the C40 TaSi2(0001) / 4 atomic planes of hcp Ru(0001) / C40 TaSi2(0001) junction (from bottom to top, 1:3:1 cell coincidence, strain no more than 1.3%, close-packed rows aligned) was studied in DFT-r2SCAN (remark: an idealized interface; a layer is distorted or partly rebuilt; a lower structure may exist), where its net areal charge density σ_Bader of the lower TaSi2 equals 4.7 e/nm² and its Bader charge per area on the Ru (positive = electron loss) equals -9.4 e/nm².